According to PET-OMAD-S (machine-learned potential), ordered Sr₀.₅Ca₀.₅AgAs (space group P3̄m1, trigonal) has a Voigt–Reuss–Hill shear modulus of 30.98 GPa, a modulus of elasticity (Hill average) of 78.27 GPa, a second-order elastic constant C11 of 132.3 GPa, a second-order elastic constant C12 of 52.20 GPa, a second-order elastic constant C13 of 31.75 GPa and a second-order elastic constant C33 of 55.64 GPa.
At the PET-OMat-S (machine-learned potential) level, ordered Ta₀.₅Nb₀.₅N (space group Pmma, orthorhombic) (1/1 SL) shows a Voigt–Reuss–Hill shear modulus of 177.8 GPa, a modulus of elasticity (Hill average) of 453.6 GPa, a polycrystalline Poisson's ratio ν (Hill average) of 0.276, a longitudinal wave speed cL in a polycrystal of 7.048 km/s, a polycrystalline shear wave velocity of 3.920 km/s and a Debye temperature derived from elastic moduli of 587.4 K.
At the PET-OMat-S (machine-learned potential) level, Rh₅Pb (space group Cmmm, orthorhombic) shows a Voigt–Reuss–Hill shear modulus of 75.67 GPa, a modulus of elasticity (Hill average) of 200.7 GPa, a max. Γ phonon freq. (computed cell) of 191.8 cm^-1, a polycrystalline Poisson's ratio ν (Hill average) of 0.326, a longitudinal wave speed cL in a polycrystal of 4.779 km/s and a polycrystalline shear wave velocity of 2.426 km/s.
According to SevenNet-0 (machine-learned potential), RhIn₂ (space group P4/mmm, tetragonal) has a Voigt–Reuss–Hill shear modulus of 18.02 GPa, a modulus of elasticity (Hill average) of 50.69 GPa, a second-order elastic constant C11 of 132.3 GPa, a second-order elastic constant C12 of 60.67 GPa, a second-order elastic constant C13 of 77.05 GPa and a second-order elastic constant C33 of 120.7 GPa.